{"formula": "HfO2 (hafnium oxide)", "sg": "Pca21, #29", "case": "C_O-Sc_Hf pair, charge +2, at a 3-fold site of O, C1 symmetry, local vibrational mode: the 2nd highest of 2, an asymmetric O-C-O stretch", "xc": "r²SCAN", "remark": "its lab check passed, but had no case like this", "wave number within the harmonic approximation [1/cm]": 891, "harmonic frequency with ¹³C substituted for ¹²C at the defect C atom [1/cm]": 871}
{"formula": "α-cristobalite SiO2(101) with 4.9 single silanols per nm²", "case": "band of the antisymmetric deformation of CH3 bonded to Al (2 modes per cell) at the reacting site after the step O-SiMe3* + AlMe2(OiPr) → O-AlMe(OiPr)* + SiMe4 (earlier: SiMe3(NMe2) binds at O-H and loses NMe2 as HNMe2), 1.6 nm² cell", "xc": "rev-vdW-DF2", "remark": "such values missed their lab check in r2SCAN+rVV10; the product may have lower forms", "harmonic band position averaged over modes with intensities as weights [1/cm]": 1405}
{"formula": "bare InP(110)", "case": "gain peak (mostly the C-H stretch of CH3 bonded to N) in the infrared difference spectrum (after less before, reacting groups only, field normal to the surface, 20 cm-1 line width) of the step SiMe3(NMe2) → SiMe3* + NMe2*, lateral cell size 1.5 nm²", "xc": "r2SCAN+rVV10", "remark": "the product may have lower forms", "wave number (harmonic) [1/cm]": 2900}
{"formula": "Si(100)-(2×1):H with one H bonded to each Si of every dimer", "case": "band of the antisymmetric C-H stretch of CH3 bonded to C (the lower in wavenumber of 2 such; 4 modes per cell) at the reacting site after the step Si-H* + Ir(acac)3 → Si-Ir(acac)2* + Hacac, lateral cell size 1.2 nm²", "xc": "r2SCAN+rVV10", "remark": "the product may have lower forms", "harmonic band position averaged over modes with intensities as weights [1/cm]": 3090, "fundamental frequency in the Morse oscillator model [1/cm]": 2962, "harmonic wavenumber after deuteration (H → D) [1/cm]": 2284}
{"formula": "bare W(110) surface", "case": "band of the bend of NH bonded to C and two W (mixed with the bend of CH bonded to two C and W; the lower in wavenumber of 2 such; 2 modes per cell) at the reacting site after the step aniline → NHPh* + H* (aniline dissociates at a bond to H), lateral cell size 1.1 nm²", "xc": "r2SCAN+rVV10", "remark": "such values missed their lab check in r2SCAN+rVV10; the product may have lower forms", "harmonic band position averaged over modes with intensities as weights [1/cm]": 627}
{"formula": "bare Ru(0001) surface", "case": "band of the C-C stretch of CH3 bonded to C (mixed with the rock of CH3 bonded to C; symmetric N-C stretch of CH bonded to two C and N; the 2nd highest in wavenumber of 4 such; one mode per cell) at the reacting site after the step SiH3(NiPr2) → SiH3* + NiPr2*, lateral cell size 1.0 nm²", "xc": "r2SCAN+rVV10", "remark": "such values missed their lab check in r2SCAN+rVV10; the product may have lower forms", "wave number (harmonic) [1/cm]": 925}
{"formula": "amorphous InGaZnO4 with 6.9 OH per nm²", "case": "band of the bend of OH bonded to two Zn (one mode per cell) at the reacting site before the step O-H* + MoO2Cl2 → O-MoO2Cl* + HCl, 1.2 nm² cell", "xc": "PBEsol", "remark": "such values missed their lab check in r2SCAN+rVV10; one small patch, and a learned potential made the glass", "wave number (harmonic) [1/cm]": 762}
{"formula": "cubic zinc sulfide", "case": "Cl_S-H_i pair, charge 0, C2v symmetry, local vibrational mode: the highest of 4, an asymmetric Zn-H-Zn stretch", "xc": "PBEsol at r2SCAN's lattice", "remark": "rough, as the stretch pulls hard on its neighbours", "ω_harm (64-site cell, 1 k-point) [1/cm]": 1568}
{"formula": "a-Si3N4 surface (4.3 NH2 nm⁻², 4.3 NH nm⁻²)", "case": "band of the scissor of NH2 bonded to Si (4 modes per cell) at the reacting site after the step N-H* + SiMe3(NMe2) → N-SiMe3* + HNMe2, lateral cell size 1.2 nm²", "xc": "r2SCAN+rVV10", "remark": "such values missed their lab check in r2SCAN+rVV10; one small patch, and a learned potential made the glass; the product may have lower forms", "harmonic band position averaged over modes with intensities as weights [1/cm]": 1552, "harmonic wavenumber after deuteration (H → D) [1/cm]": 1161}
{"formula": "bare Co(0001) surface", "case": "band of the Co-C stretch of CH bonded to two C and Co (mixed with the motion of the slab's own bonds; one mode per cell) at the reacting site after the step aniline → NHPh* + H* (aniline dissociates at a bond to H), lateral cell size 0.8 nm²", "xc": "rev-vdW-DF2", "remark": "such values missed their lab check in r2SCAN+rVV10; the product may have lower forms", "wave number (harmonic) [1/cm]": 301}
{"formula": "zinc-blende GaAs", "sg": "F-43m", "case": "Be on Ga's site next to O on As's site, charge 0, C3v symmetry, local vibrational mode: the 3rd highest of 3, shared by the defect's O and Be", "xc": "HSE06 at r2SCAN's lattice", "ω_harm (64-site cell, 1 k-point) [1/cm]": 318}
{"formula": "4H-silicon carbide", "case": "P_Si-S_C pair, 4H polytype, charge +1, Cs symmetry, local vibrational mode: the 2nd highest of 3, mostly of atoms other than the defect's P, in a phonon gap", "xc": "HSE06 at r2SCAN's lattice", "remark": "its lab check passed, but had no case like this", "wave number within the harmonic approximation [1/cm]": 695}